Simulation summary

formula & space group & system & theory & remark & result \\
\hline
rutile germanium dioxide & P4$_{2}$/mnm & $\mathrm{As_{Ge}}$ center, in the q = -1 charge state & DFT (r2SCAN) & such values missed their lab check & initial-state O 1s binding-energy shift from the perfect crystal (mean over 4 atoms 2.0 Å from the defect's centre, the lower in value of 2 sorts there) -0.78 eV; initial-state O 1s binding-energy shift from the perfect crystal (mean over 2 atoms 2.0 Å from the defect's centre, the higher in value of 2 sorts there) -0.59 eV; initial-state Ge 2p binding-energy shift from the perfect crystal (mean over 2 atoms 2.9 Å from the defect's centre) -0.50 eV; initial-state O 1s binding-energy shift from the perfect crystal (mean over 4 atoms 3.3 Å from the defect's centre) -0.24 eV; initial-state Ge 2p binding-energy shift from the perfect crystal (mean over 3 atoms 3.4 Å from the defect's centre) -0.33 eV \\
α-alumina & R-3c & ($\mathrm{H_{i}}$–$\mathrm{Ge_{Al}}$) defect complex, in the q = -2 charge state & DFT (r2SCAN) & such values missed their lab check & initial-state O 1s binding-energy shift from the perfect crystal (mean over 3 atoms 2.0 Å from the defect's centre) -1.24 eV; initial-state O 1s binding-energy shift from the perfect crystal (mean over 3 atoms 2.6 Å from the defect's centre) -0.79 eV; initial-state O 1s binding-energy shift from the perfect crystal (mean over 3 atoms 3.2 Å from the defect's centre) -1.73 eV; initial-state O 1s binding-energy shift from the perfect crystal (one atom 4.2 Å from the defect's centre) -0.93 eV \\